According to DD-r²SCAN, the Ca_Ga–Sn_Ga complex in wurtzite GaN (in its lowest form at each charge) (remark: not checked against measurements) has a lowest principal value of the force dipole tensor at defect charge q = +1, Fermi level at the top of the valence band (positive when it dilates the crystal) of 17.2 eV, an intermediate principal value of the elastic dipole tensor (positive = expansive) for charge state +1, Fermi level at the VBM of 25.5 eV and a P_1 in the +1 charge state for E_F = E_v (elastic dipole principal values ordered P_1 ≥ P_2 ≥ P_3, positive for dilatation of the crystal) of 26.0 eV. According to RPBE, the Ni_Ti–V_Ti complex in rock-salt NTi [Fm-3m] (in the lowest form on its migration path) (remark: not checked against measurements) has a lowest principal value of the force dipole tensor (positive when it dilates the crystal) of -6.6 eV, a P_2, elastic dipole tensor eigenvalue with P_1 ≤ P_2 ≤ P_3 (positive for expansion) of -3.1 eV and a P_1 (elastic dipole principal values ordered P_1 ≥ P_2 ≥ P_3, positive for dilatation of the crystal) of -0.8 eV. At the HSE06 level, the Sn_Ga–V_Ga complex in zinc-blende GaP (in the lowest form on its migration path) (remark: a rival form or path lies close; not checked against measurements) shows a lowest principal value of the force dipole tensor at defect charge q = -2, Fermi level at the top of the valence band (positive when it dilates the crystal) of -3.2 eV, an intermediate principal value of the elastic dipole tensor (positive = expansive) for charge state -2, Fermi level at the VBM of -2.3 eV and a P_1 in the -2 charge state for E_F = E_v (elastic dipole principal values ordered P_1 ≥ P_2 ≥ P_3, positive for dilatation of the crystal) of -1.8 eV. At the r2SCAN level, the Al_Hf–Ta_Hf complex in baddeleyite-type HfO2 (in its lowest form at each charge) (remark: not checked against measurements) shows a lowest principal value of the force dipole tensor at defect charge q = 0 (positive when it dilates the crystal) of -19.0 eV, an intermediate principal elastic dipole component, charge 0 (sign convention: positive = expansive) of -10.8 eV and a maximum eigenvalue of the elastic dipole tensor P_ij for q = 0 (positive = expansive) of -5.2 eV. At the r2SCAN level, the Si_Hf–Ti_Hf complex in HfO4Si [I4_1/amd] (in its lowest form at each charge) (remark: not checked against measurements) shows a lowest principal value of the force dipole tensor at defect charge q = 0 (positive when it dilates the crystal) of -29.5 eV, an intermediate principal elastic dipole component, charge 0 (sign convention: positive = expansive) of -24.7 eV and a maximum eigenvalue of the elastic dipole tensor P_ij for q = 0 (positive = expansive) of -5.0 eV. According to r2SCAN, the B_Si–V_Si complex in 4H-CSi (in its lowest form at each charge) (remark: the spin is unsure; the pair may not be bound; not checked against measurements) has a lowest principal value of the force dipole tensor at defect charge q = -3, Fermi level at the top of the valence band (positive when it dilates the crystal) of -10.6 eV, an intermediate principal value of the elastic dipole tensor (positive = expansive) for charge state -3, Fermi level at the VBM of -5.2 eV and a P_1 in the -3 charge state for E_F = E_v (elastic dipole principal values ordered P_1 ≥ P_2 ≥ P_3, positive for dilatation of the crystal) of 7.1 eV. At the HSE06 level, the Fe_Y–V_Y complex in cubic O3Y2 (in the lowest form on its migration path) (remark: a rival form or path lies close; the supercell may bias an open shell's anisotropy; not checked against measurements) shows a lowest principal value of the force dipole tensor at defect charge q = -3, Fermi level at the top of the valence band (positive when it dilates the crystal) of -1.0 eV, an intermediate principal value of the elastic dipole tensor (positive = expansive) for charge state -3, Fermi level at the VBM of 3.6 eV and a P_1 in the -3 charge state for E_F = E_v (elastic dipole principal values ordered P_1 ≥ P_2 ≥ P_3, positive for dilatation of the crystal) of 12.6 eV. According to r2SCAN, the V_Al–H_i complex in zinc-blende AlAs (in its lowest form at each charge) (remark: the spin is unsure; not checked against measurements) has a lowest principal value of the force dipole tensor at defect charge q = 0 (positive when it dilates the crystal) of -2.1 eV, an intermediate principal elastic dipole component, charge 0 (sign convention: positive = expansive) of -2.1 eV and a maximum eigenvalue of the elastic dipole tensor P_ij for q = 0 (positive = expansive) of 2.4 eV. According to r2SCAN, the Zn_Al–Zn_Al complex in α-Al2O3 (in its lowest form at each charge) (remark: the supercell may bias an open shell's anisotropy; not checked against measurements) has a lowest principal value of the force dipole tensor at defect charge q = 0 (positive when it dilates the crystal) of 11.7 eV, an intermediate principal elastic dipole component, charge 0 (sign convention: positive = expansive) of 14.3 eV and a maximum eigenvalue of the elastic dipole tensor P_ij for q = 0 (positive = expansive) of 15.0 eV. At the DD-r²SCAN level, the As_Ga–Cu_Ga complex in ZB AsGa (in its lowest form at each charge) shows a lowest principal value of the force dipole tensor at defect charge q = 0 (positive when it dilates the crystal) of -0.8 eV, an intermediate principal elastic dipole component, charge 0 (sign convention: positive = expansive) of -0.8 eV and a maximum eigenvalue of the elastic dipole tensor P_ij for q = 0 (positive = expansive) of -0.7 eV. At the DD-r²SCAN level, Ge on Zr's site next to Nb on Zr's site in monoclinic ZrO2 [P21/c] (in its lowest form at each charge) (remark: not checked against measurements) shows a lowest principal value of the force dipole tensor at defect charge q = +1, Fermi level at the top of the valence band (positive when it dilates the crystal) of -22.4 eV, an intermediate principal value of the elastic dipole tensor (positive = expansive) for charge state +1, Fermi level at the VBM of -13.4 eV and a P_1 in the +1 charge state for E_F = E_v (elastic dipole principal values ordered P_1 ≥ P_2 ≥ P_3, positive for dilatation of the crystal) of -2.5 eV. At the HSE06 level, the Hf_La–Si_La complex in hexagonal La2O3 (in its lowest form at each charge) (remark: not checked against measurements) shows a lowest principal value of the force dipole tensor at defect charge q = +2, Fermi level at the top of the valence band (positive when it dilates the crystal) of -19.7 eV, an intermediate principal value of the elastic dipole tensor (positive = expansive) for charge state +2, Fermi level at the VBM of -15.6 eV and a P_1 in the +2 charge state for E_F = E_v (elastic dipole principal values ordered P_1 ≥ P_2 ≥ P_3, positive for dilatation of the crystal) of 4.1 eV. At the r2SCAN level, the Al_Ge–F_i complex in diamond-cubic Ge [Fd-3m] (in its lowest form at each charge) shows a lowest principal value of the force dipole tensor at defect charge q = -2, Fermi level at the top of the valence band (positive when it dilates the crystal) of 0.9 eV, an intermediate principal value of the elastic dipole tensor (positive = expansive) for charge state -2, Fermi level at the VBM of 6.9 eV and a P_1 in the -2 charge state for E_F = E_v (elastic dipole principal values ordered P_1 ≥ P_2 ≥ P_3, positive for dilatation of the crystal) of 6.9 eV. At the DD-r²SCAN level, Co on Sn's site in rutile SnO2 [P42/mnm] (in its lowest form at each charge) (remark: the spin is unsure; the supercell may bias an open shell's anisotropy; not checked against measurements) shows a lowest principal value of the force dipole tensor at defect charge q = +1, Fermi level at the top of the valence band (positive when it dilates the crystal) of -16.4 eV, an intermediate principal value of the elastic dipole tensor (positive = expansive) for charge state +1, Fermi level at the VBM of -15.4 eV and a P_1 in the +1 charge state for E_F = E_v (elastic dipole principal values ordered P_1 ≥ P_2 ≥ P_3, positive for dilatation of the crystal) of -11.2 eV. At the DD-r²SCAN level, the S_Si–Se_Si complex in c-Si (in its lowest form at each charge) shows a lowest principal value of the force dipole tensor at defect charge q = 0 (positive when it dilates the crystal) of 0.2 eV, an intermediate principal elastic dipole component, charge 0 (sign convention: positive = expansive) of 0.2 eV and a maximum eigenvalue of the elastic dipole tensor P_ij for q = 0 (positive = expansive) of 5.9 eV. According to DD-r²SCAN, Li on Ga's site next to Zr on Ga's site in beta-Ga2O3 [C2/m] (in its lowest form at each charge) (remark: not checked against measurements) has a lowest principal value of the force dipole tensor at defect charge q = -1, Fermi level at the top of the valence band (positive when it dilates the crystal) of 12.7 eV, an intermediate principal value of the elastic dipole tensor (positive = expansive) for charge state -1, Fermi level at the VBM of 13.2 eV and a P_1 in the -1 charge state for E_F = E_v (elastic dipole principal values ordered P_1 ≥ P_2 ≥ P_3, positive for dilatation of the crystal) of 14.7 eV. According to r2SCAN, the Zr_Si–H_i complex in α-quartz O2Si (in its lowest form at each charge) (remark: not checked against measurements) has a lowest principal value of the force dipole tensor at defect charge q = +1, Fermi level at the top of the valence band (positive when it dilates the crystal) of -1.5 eV, an intermediate principal value of the elastic dipole tensor (positive = expansive) for charge state +1, Fermi level at the VBM of 4.8 eV and a P_1 in the +1 charge state for E_F = E_v (elastic dipole principal values ordered P_1 ≥ P_2 ≥ P_3, positive for dilatation of the crystal) of 9.5 eV. According to r2SCAN, the Al_Ge–V_O complex in hexagonal GeO2 (in its lowest form at each charge) (remark: the supercell may bias an open shell's anisotropy; not checked against measurements) has a lowest principal value of the force dipole tensor at defect charge q = 0 (positive when it dilates the crystal) of -2.9 eV, an intermediate principal elastic dipole component, charge 0 (sign convention: positive = expansive) of -0.4 eV and a maximum eigenvalue of the elastic dipole tensor P_ij for q = 0 (positive = expansive) of 4.4 eV. At the HSE06 level, the Hf_Al–Li_Al complex in w-AlN (in its lowest form at each charge) (remark: not checked against measurements) shows a lowest principal value of the force dipole tensor at defect charge q = 0 (positive when it dilates the crystal) of 7.1 eV, an intermediate principal elastic dipole component, charge 0 (sign convention: positive = expansive) of 17.0 eV and a maximum eigenvalue of the elastic dipole tensor P_ij for q = 0 (positive = expansive) of 18.7 eV. At the DD-r²SCAN level, the F_O–N_O complex in sinoite (N2OSi2) (in its lowest form at each charge) (remark: not checked against measurements) shows a lowest principal value of the force dipole tensor at defect charge q = 0 (positive when it dilates the crystal) of 1.2 eV, an intermediate principal elastic dipole component, charge 0 (sign convention: positive = expansive) of 3.2 eV and a maximum eigenvalue of the elastic dipole tensor P_ij for q = 0 (positive = expansive) of 5.3 eV. At the r2SCAN level, the C_O–La_Zr complex in ordered Hf0.5Zr0.5O2 [Pc] (an ordered alloy, in its lowest form at each charge) (remark: the supercell may bias an open shell's anisotropy; not checked against measurements) shows a lowest principal value of the force dipole tensor at defect charge q = 0 (positive when it dilates the crystal) of 15.2 eV, an intermediate principal elastic dipole component, charge 0 (sign convention: positive = expansive) of 21.5 eV and a maximum eigenvalue of the elastic dipole tensor P_ij for q = 0 (positive = expansive) of 25.9 eV. At the HSEsol level, the F_O–Y_Zr complex in zircon-type O4SiZr (in its lowest form at each charge) (remark: not checked against measurements) shows a lowest principal value of the force dipole tensor at defect charge q = 0 (positive when it dilates the crystal) of 9.7 eV, an intermediate principal elastic dipole component, charge 0 (sign convention: positive = expansive) of 11.1 eV and a maximum eigenvalue of the elastic dipole tensor P_ij for q = 0 (positive = expansive) of 14.6 eV. At the DD-r²SCAN level, B on Be's site next to B on Be's site in wurtzite BeO [P63mc] (in its lowest form at each charge) (remark: the pair may not be bound; not checked against measurements) shows a lowest principal value of the force dipole tensor at defect charge q = +2, Fermi level at the top of the valence band (positive when it dilates the crystal) of -9.5 eV, an intermediate principal value of the elastic dipole tensor (positive = expansive) for charge state +2, Fermi level at the VBM of -9.3 eV and a P_1 in the +2 charge state for E_F = E_v (elastic dipole principal values ordered P_1 ≥ P_2 ≥ P_3, positive for dilatation of the crystal) of 2.5 eV. According to r2SCAN, interstitial Sn in CaF2 [Fm-3m] (in the lowest form on its migration path) (remark: depends on the cell's size; a rival form or path lies close; not checked against measurements) has a lowest principal value of the force dipole tensor at defect charge q = 0 (positive when it dilates the crystal) of 16.3 eV, an intermediate principal elastic dipole component, charge 0 (sign convention: positive = expansive) of 17.5 eV and a maximum eigenvalue of the elastic dipole tensor P_ij for q = 0 (positive = expansive) of 20.6 eV.